Relaxed structures from a DFT study of interstitial H in amorphous In-Sn-Zn oxide (In:Sn:Zn = 1:1:1)

They can include metastable forms and reference structures, such as a clean host or a free molecule. Learned potentials proposed many of the starting structures, and made any amorphous part.

A periodic cell (HIn20O90Sn20Zn20, charge -1), relaxed in HSE06:
151
Lattice="12.3574 0 0 0 12.3574 0 0 0 12.3574" pbc="T T T"
Zn 6.563 9.154 0.082
O 11.62 1.078 0.163
O 0.033 7.357 0.169
In 10.33 7.744 0.168
O 11.795 3.949 0.258
O 10.747 9.864 0.41
Zn 0.04 10.749 0.743
In 0.752 5.513 0.815
O 8.37 8.808 0.879
O 4.16 0.111 1.028
Zn 5.99 0.492 1.151
O 7.128 2.009 1.153
O 1.687 9.669 1.223
Sn 9.196 10.891 1.173
O 7.125 11.14 1.343
O 6.706 6.474 1.373
Sn 4.58 6.742 1.443
O 2.446 6.874 1.42
In 3.659 10.493 1.383
O 5.011 8.777 1.475
O 1.215 1.972 1.559
Zn 6.588 4.3 1.598
O 4.559 4.615 1.651
O 9.721 0.374 1.984
Zn 2.81 1.033 2.206
Sn 11.718 1.197 2.233
O 9.849 7.008 2.232
O 10.451 2.803 2.332
O 12.118 11.602 2.444
Sn 7.932 7.563 2.488
Sn 8.577 1.936 2.551
O 8.176 3.991 2.669
In 10.289 4.861 2.692
O 0.002 5.482 2.708
O 2.543 11.584 3.015
O 9.088 10.4 3.192
Zn 3.773 4.069 3.325
O 0.082 8.381 3.286
O 4.701 6.803 3.432
O 5.049 10.803 3.383
Sn 7.065 10.877 3.377
O 7.172 0.559 3.497
In 1.554 6.919 3.536
In 0.987 10.235 3.503
O 6.933 8.859 3.577
Zn 10.903 7.504 3.849
O 3.259 2.184 3.908
In 4.827 8.78 3.89
O 7.834 6.279 4.019
O 2.662 8.832 4.058
O 12.11 1.62 4.166
O 2.623 5.244 4.34
O 5.669 3.977 4.359
Zn 3.741 11.785 4.529
O 8.879 2.254 4.591
Zn 7.723 3.901 4.648
Zn 5.891 5.897 4.644
O 10.346 5.734 4.71
In 9.89 10.392 5.144
In 1.449 1.917 5.28
O 12.041 10.266 5.311
Zn 10.643 1.687 5.448
O 9.851 8.315 5.385
O 7.412 10.904 5.431
In 7.713 0.718 5.544
In 4.692 2.632 5.636
O 0.779 6.767 5.636
Zn 11.838 5.217 5.787
O 2.079 11.886 5.773
Sn 8.627 6.681 5.866
O 9.666 12.31 5.876
O 6.577 7.036 6.049
Zn 2.805 8.841 5.977
O 4.809 9.311 6.004
O 4.919 12.245 6.013
O 0.909 3.873 6.164
O 8.155 4.774 6.308
Sn 2.389 5.43 6.342
O 3.598 7.075 6.437
Zn 12.212 8.387 6.355
O 6.533 2.1 6.502
O 2.992 1.944 6.648
O 12.316 1.072 6.829
Sn 6.009 10.714 6.909
Sn 0.49 11.375 6.896
O 4.066 4.302 6.971
O 1.481 9.411 7.191
O 10.082 2.36 7.361
Sn 5.256 7.696 7.372
In 3.335 0.074 7.547
O 11.073 4.942 7.575
Zn 10.164 0.229 7.78
O 9.089 7.087 7.837
O 11.14 10.839 7.777
In 12.019 2.989 8.01
In 8.75 3.836 8
O 6.607 9.081 7.997
O 7.165 11.974 8.009
O 1.75 6.088 8.164
O 11.863 8.006 8.311
O 4.566 10.943 8.323
Zn 3.15 3.001 8.382
In 6.239 1.455 8.503
Zn 5.374 4.591 8.545
O 1.569 11.858 8.541
O 5.91 6.401 8.732
O 4.229 1.466 8.929
Sn 10.754 6.411 8.925
In 1.685 8.133 8.858
O 1.39 3.384 9.005
O 6.905 3.371 9.035
O 3.996 8.357 9.066
In 8.027 8.173 9.307
O 9.208 0.61 9.374
O 8.926 10.035 9.499
O 9.36 4.973 9.638
In 11.049 9.752 9.608
O 3.743 4.509 9.785
Sn 1.716 5.109 9.93
Sn 7.814 11.565 10.035
Sn 4.414 10.074 10.104
O 11.977 5.391 10.234
O 11.499 2.543 10.268
Zn 5.074 7.058 10.347
O 10.131 7.85 10.349
O 0.941 9.541 10.438
O 11.591 11.74 10.361
O 6.636 0.748 10.471
Sn 1.269 11.699 10.511
O 1.99 6.985 10.62
O 3.304 11.583 10.677
O 6.264 10.332 10.828
Zn 3.866 1.058 10.941
O 1.825 1.302 10.921
Sn 10.323 0.927 10.998
O 6.94 7.642 10.994
Sn 10.421 4.218 11.177
In 7.075 2.561 11.394
O 9.193 2.614 11.507
O 3.594 9.186 11.73
O 4.91 2.331 11.805
In 4.289 4.24 11.84
O 8.971 11.888 11.752
O 1.936 4.228 11.862
O 6.58 4.464 11.942
Zn 7.649 6.047 11.868
O 4.373 6.323 11.897
Sn 0.689 2.472 11.98
Sn 1.794 8.291 12.134
O 9.55 5.691 12.299
H 1.186 11.646 12.299

A periodic cell (HIn20O90Sn20Zn20, charge -1), relaxed in r2SCAN:
151
Lattice="12.3574 0 0 0 12.3574 0 0 0 12.3574" pbc="T T T"
O 9.602 5.571 0.059
O 0.13 7.601 0.127
Zn 6.47 9.202 0.13
O 11.681 1.025 0.185
In 10.311 7.712 0.158
O 11.807 4.029 0.333
O 10.71 9.793 0.389
In 0.856 5.675 0.627
O 1.874 9.957 0.741
O 8.281 8.859 0.887
O 4.174 0.185 1.065
Zn 5.998 0.577 1.157
O 7.151 2.067 1.196
Sn 9.183 10.841 1.189
O 2.504 7.034 1.36
Zn 12.33 9.697 1.389
O 7.087 11.202 1.366
O 6.735 6.479 1.469
Sn 4.624 6.721 1.477
O 4.935 8.821 1.456
O 1.213 2.003 1.611
O 4.553 4.577 1.649
In 3.693 10.604 1.623
Zn 6.556 4.181 1.737
O 9.712 0.291 2.044
Sn 11.739 1.013 2.218
Zn 2.847 1.154 2.185
In 10.479 4.781 2.183
O 9.878 7.103 2.188
O 10.534 2.678 2.279
O 12.195 11.436 2.347
O 0.066 5.764 2.501
Sn 7.969 7.638 2.543
Sn 8.633 1.967 2.596
O 8.301 4.05 2.606
O 0.111 8.627 3.102
O 2.557 11.754 3.1
O 9.054 10.288 3.217
Zn 3.744 4.104 3.32
O 5.019 10.822 3.432
Sn 7.049 10.932 3.395
O 7.202 0.63 3.533
O 4.716 6.773 3.468
In 1.6 7.069 3.455
O 6.872 8.902 3.604
Zn 11.079 7.288 3.734
In 1.026 10.509 3.808
O 3.229 2.213 3.882
In 4.815 8.741 3.99
O 2.654 8.951 4.015
O 12.175 1.411 4.144
O 5.57 3.926 4.189
O 2.527 5.273 4.23
O 7.914 6.436 4.158
O 10.481 5.285 4.276
O 9.023 2.331 4.626
Zn 8.717 4.378 4.558
Zn 5.973 5.722 4.614
Zn 3.82 11.931 4.562
In 1.458 2.085 5.166
In 9.85 10.282 5.176
O 11.926 10.628 5.272
Zn 10.721 1.56 5.43
O 10.306 8.156 5.392
O 7.396 10.998 5.422
O 0.636 6.722 5.48
In 7.749 0.855 5.569
In 4.761 2.671 5.613
Zn 11.721 5.137 5.677
O 2.219 11.483 5.857
O 9.643 12.279 5.877
O 4.992 0.038 6.019
Zn 2.721 9.204 5.994
O 4.763 9.446 6.029
O 0.868 3.889 6.128
O 6.245 6.908 6.102
Sn 8.316 7.111 6.077
H 8.111 8.855 6.1
Sn 2.317 5.5 6.227
O 8.291 5.053 6.321
O 3.357 7.248 6.321
Zn 12.014 8.195 6.4
O 2.993 1.934 6.567
O 6.6 2.234 6.593
O 0.06 1.098 6.78
O 4.02 4.367 6.917
Sn 6.065 10.779 6.922
Sn 0.435 11.378 6.948
O 1.159 9.338 7.077
O 10.055 2.337 7.37
Sn 4.995 7.76 7.375
In 3.323 0.112 7.519
O 11.061 4.964 7.535
Zn 10.006 0.176 7.771
In 12.003 2.984 7.946
In 8.672 3.85 7.925
O 11.097 10.871 7.882
O 8.979 7.137 8.026
O 7.286 12.043 7.987
O 1.667 6.029 8.088
O 6.418 9.104 8.12
Zn 3.153 3.026 8.288
O 11.79 7.962 8.416
O 4.75 11.246 8.397
In 6.179 1.474 8.527
Zn 5.322 4.671 8.569
O 1.608 11.831 8.56
In 1.615 8.087 8.739
O 3.661 8.716 8.652
O 5.602 6.54 8.839
O 4.153 1.493 8.978
O 1.38 3.276 8.987
Sn 10.672 6.366 8.963
O 6.846 3.441 9.06
O 9.272 0.608 9.44
In 7.909 8.228 9.442
O 8.919 10.036 9.495
O 9.345 4.889 9.66
In 11.017 9.702 9.673
O 3.72 4.436 9.768
Sn 1.714 5.039 9.855
Sn 4.499 10.066 9.952
Sn 7.831 11.587 10.053
O 11.97 5.362 10.26
O 11.577 2.504 10.353
O 10.068 7.804 10.428
O 1.079 9.516 10.383
O 6.644 0.768 10.475
O 1.99 6.911 10.537
Zn 5.033 7.15 10.545
Sn 1.33 11.58 10.523
O 11.682 11.622 10.51
O 6.322 10.319 10.806
O 3.336 11.419 10.835
Zn 3.875 0.96 10.998
Sn 10.382 0.859 11.063
O 1.834 1.094 11.146
O 6.93 7.586 11.129
Sn 10.45 4.143 11.17
O 3.969 8.732 11.332
In 7.118 2.578 11.405
O 9.235 2.555 11.569
O 4.938 2.258 11.817
O 1.932 4.181 11.821
In 4.31 4.165 11.844
O 8.98 11.861 11.78
Sn 0.702 2.461 12.045
O 6.584 4.444 12.021
Zn 7.654 6.01 12.022
O 4.316 6.207 11.96
Sn 2.026 8.33 11.957

A periodic cell (HIn20O90Sn20Zn20, charge -1), relaxed in HSE06:
151
Lattice="12.3574 0 0 0 12.3574 0 0 0 12.3574" pbc="T T T"
O 9.612 5.578 0.053
O 0.13 7.604 0.12
Zn 6.484 9.192 0.117
O 11.666 1.027 0.188
In 10.315 7.72 0.166
O 11.804 4.03 0.333
O 10.692 9.79 0.437
In 0.85 5.681 0.604
O 1.889 9.935 0.762
O 8.276 8.851 0.908
O 4.191 0.179 1.107
O 7.157 2.048 1.22
Sn 9.173 10.847 1.198
Zn 6.016 0.545 1.26
O 2.503 7.029 1.342
O 4.93 8.819 1.438
Zn 12.336 9.728 1.391
O 7.103 11.184 1.394
O 6.728 6.474 1.462
Sn 4.615 6.729 1.464
O 1.202 1.984 1.591
O 4.546 4.595 1.641
In 3.699 10.602 1.622
Zn 6.559 4.203 1.735
O 9.718 0.295 2.044
Sn 11.742 1.021 2.214
Zn 2.836 1.144 2.204
In 10.504 4.779 2.188
O 9.866 7.102 2.189
O 10.531 2.679 2.274
O 12.219 11.459 2.361
O 0.077 5.764 2.475
Sn 7.958 7.614 2.539
Sn 8.643 1.965 2.599
O 8.306 4.038 2.603
O 0.118 8.634 3.104
O 2.572 11.731 3.112
O 9.06 10.309 3.226
Zn 3.72 4.123 3.309
O 4.719 6.79 3.445
In 1.585 7.071 3.443
O 5.037 10.797 3.425
Sn 7.064 10.899 3.416
O 7.207 0.598 3.521
O 6.876 8.881 3.596
Zn 11.054 7.325 3.739
In 1.04 10.5 3.804
O 3.192 2.245 3.878
In 4.813 8.741 3.985
O 2.653 8.938 4.024
O 12.173 1.452 4.131
O 5.534 3.932 4.192
O 2.528 5.313 4.241
O 7.897 6.429 4.164
O 10.491 5.296 4.263
Zn 8.73 4.381 4.546
O 9.01 2.313 4.616
Zn 5.947 5.73 4.599
Zn 3.83 11.874 4.577
In 9.905 10.317 5.146
In 1.449 2.101 5.166
O 11.958 10.691 5.26
Zn 10.717 1.548 5.418
O 10.328 8.226 5.396
O 7.395 10.979 5.435
In 7.732 0.837 5.548
O 0.634 6.732 5.485
In 4.728 2.699 5.609
Zn 11.717 5.165 5.683
O 2.237 11.456 5.877
O 9.627 12.282 5.882
Zn 2.722 9.185 6.004
O 4.782 9.416 6.026
O 4.99 12.333 6.029
O 0.867 3.9 6.121
O 6.223 6.835 6.145
Sn 8.269 7.08 6.096
H 8.075 8.793 6.077
Sn 2.303 5.518 6.231
O 8.33 5.046 6.321
O 3.353 7.245 6.349
Zn 12.013 8.198 6.424
O 2.991 1.907 6.547
O 6.544 2.176 6.548
O 0.054 1.099 6.772
O 3.974 4.358 6.913
Sn 6.067 10.763 6.933
Sn 0.46 11.386 6.947
O 1.158 9.339 7.093
O 10.066 2.365 7.383
Sn 4.994 7.761 7.382
In 3.348 0.1 7.51
O 11.074 4.99 7.549
Zn 10.043 0.193 7.767
In 12.006 3.011 7.919
In 8.695 3.876 7.941
O 11.131 10.885 7.88
O 8.981 7.123 8.038
O 7.265 12.035 8.007
O 1.668 6.038 8.096
O 6.44 9.085 8.094
Zn 3.128 3.01 8.281
O 11.794 7.966 8.439
O 4.741 11.213 8.397
In 6.196 1.492 8.514
Zn 5.303 4.678 8.555
O 1.618 11.854 8.551
O 3.672 8.715 8.667
O 5.568 6.541 8.84
In 1.625 8.092 8.751
O 4.17 1.491 8.949
O 1.358 3.294 8.974
O 6.849 3.459 8.983
Sn 10.679 6.376 8.984
O 9.298 0.579 9.444
In 7.919 8.239 9.431
O 8.917 10.04 9.501
O 9.367 4.891 9.668
In 11.01 9.713 9.652
O 3.702 4.425 9.77
Sn 1.711 5.042 9.853
Sn 4.482 10.079 9.968
Sn 7.831 11.593 10.046
O 11.97 5.361 10.264
O 6.674 0.793 10.449
O 11.575 2.505 10.382
O 10.083 7.822 10.438
O 1.111 9.529 10.387
O 1.982 6.91 10.547
Zn 5.03 7.17 10.542
Sn 1.328 11.59 10.498
O 11.689 11.606 10.525
O 6.314 10.33 10.793
O 3.324 11.435 10.832
Zn 3.86 0.985 10.966
Sn 10.377 0.856 11.069
O 1.812 1.095 11.137
O 6.945 7.588 11.106
Sn 10.452 4.139 11.178
O 3.954 8.74 11.33
In 7.112 2.544 11.46
O 9.23 2.553 11.549
O 4.926 2.27 11.803
O 1.91 4.18 11.811
In 4.317 4.172 11.837
O 8.976 11.856 11.782
Sn 0.686 2.459 12.04
O 6.598 4.423 12.018
Zn 7.654 6.002 12.006
O 4.345 6.203 11.956
Sn 2.021 8.334 11.957
